Simulation summary

We ran G0W0@r2SCAN (with r2SCAN's spin-orbit coupling added) on F1 O3 Sb1 Te1 (#4) and found that its smallest direct bandgap in single-shot GW (G₀W₀) with spin–orbit effects is 5.25 eV and its smallest vertical gap minus band gap by single-shot GW including spin-orbit effects is 0.16 eV.

We ran DFT (r2SCAN) on Sr2Bi2CuO6 (Bi2201) (#139) and found that its magnetization M is 0.00 μB per atom.

When Li1 Lu1 Pb1 (#186) is calculated with DFT (r2SCAN), the formation energy with respect to competing phases is 6 meV per atom and the DOS at E_F is 0.18 per eV per atom.

We ran the Bethe-Salpeter equation (on r2SCAN's bands) on Cs2 F6 Ge1 (#225) and found that its BSE binding energy of the lowest singlet exciton is 2.697 eV, its E(first bright exciton) − E(S_1) is 767 meV, its energy difference ΔE between the first non-dark singlet state and the lowest singlet state is 767 meV, its total oscillator strength f_tot of the first bright exciton is 4.95 per nm³, its first bright exciton's oscillator strength in its most strongly absorbed polarisation is 5.0 per nm³ and its singlet–triplet exchange splitting of the lowest exciton is 375.3 meV.